Computed values

According to harmonic transition-state theory on optB88-vdW//rev-vdW-DF2, the dissociation of adsorbed MoOCl4 into adsorbed MoOCl3 and Cl on CO-precovered Mo(321) (7.2 CO per nm²) (1.11 nm² cell) (remark: the same calculation in rev-vdW-DF2 missed its lab check on clean surfaces' barriers; the layer rearranges into a higher form than its reference, and a lower one may exist; any barrier to entering the layer is left out; may be too fast, as any rise to the separated fragments isn't counted) has a log10 of the reactive sticking coefficient at 300 °C, neglecting site blocking by the layer of 0.0.
At the ωB97X-D3(BJ) level, the gas-phase silylation NbH3Cp2 + Si2H6 → NbH2(SiH3)Cp2 + SiH4 shows a ΔS‡(298 K, 1 bar) relative to separated reactants on the singlet surface of -169.0 J/(mol K) and a vibrational zero-point component of Δ‡H on the singlet PES referenced to the separated reactants of 10.7 kJ mol⁻¹.
According to rev-vdW-DF2, the dissociation of adsorbed NH3 into adsorbed NH2 and H on NH-precovered Rh(211) (9.4 NH per nm²) (1.07 nm² cell) has a N-H bond length in the transition state (breaking bond) of 1.91 angstrom, an absolute value of the transition-state imaginary frequency, frozen slab of 196 cm-1, a net QTAIM charge on the adsorbate in the transition state of -0.24 e and a ZPE(TS) − ZPE(reactant state) of -0.15 eV.
At the HSE06 on r2SCAN geometries level, an O atom (bonded to 2 In and 2 Ga; 3.54 Å from the defect) at an O vacancy (charge 0; the missing O was bonded to 1 In and 2 Ga; nearest metals Ga at 1.4 Å, In at 1.7 Å, Ga at 2.6 Å, Ga at 3.5 Å and Ga at 3.5 Å) in indium gallium oxide (amorphous, 1 In per 5 Ga) (remark: such values missed their lab check; a learned potential made the glass; includes a lasting rearrangement of the glass) shows an oxygen-17 quadrupolar coupling C_Q of 3.84 MHz.
At the TASK on r2SCAN geometries level, InGaZnO4:Br (R3m, 2.78% substitution on the O site, [Br] = 1.4×10²¹ cm⁻³) (crystal with Ga and Zn in separate layers, periodic array of neutral dopants, site beside 1 Ga and 3 Zn, at the undoped r2SCAN lattice, site symmetry m, no spin-orbit coupling) (remark: not checked against measurements) shows a band velocity renormalization v/v_undoped at the Fermi surface (corrected for Brillouin-zone folding) of 1.01, a fraction of spectral weight remaining in the unfolded band at the Fermi surface (FS) of 96 %, a proportion of the band's wavefunction weight on Br sites at E = EF of 1.0 % and a percentage contribution of the replaced atom to the undoped band at the Fermi level of 1.1 %.
According to RPBE//rev-vdW-DF2, the reaction HCOOH* → HCOO* + H* on Ru(0001) precovered with 0.6 cymene per nm² (1.59 nm² cell, cymene: p-cymene) (remark: the clean surface's cell may differ in width) has a transition-state energy relative to that on the clean surface, both referenced to the gas phase of 0.05 eV.
According to ωB97M-V/SMD//B3LYP-D4, the second transition state of Si-N bond rupture in the wet etching of SiCN by aqueous HF2⁻ (cluster model SiF3-N(CH3)SiH3) (3 further explicit waters, etchant at 1 mol/L, associative path; at this point: H transfer) has a WBI of the Si–N bond to the leaving group of 0.61, a q_IAO(central Si) of 2.02 e and a net atomic charge of the leaving N from IAO population analysis of -0.92 e.
According to LAK on r2SCAN geometries, an O atom (bonded to 1 In and 2 Ga; 3.55 Å from the defect) at interstitial H (charge +1; as a hydroxyl; nearest metals Ga at 2.4 Å, Ga at 2.5 Å, Ga at 3.2 Å, Ga at 3.2 Å and In at 3.5 Å) in amorphous In-Ga-Zn oxide (In:Ga:Zn = 2:3:1) (remark: such values missed their lab check; a learned potential made the glass; includes a lasting rearrangement of the glass) has an oxygen-17 quadrupolar coupling C_Q of 4.81 MHz.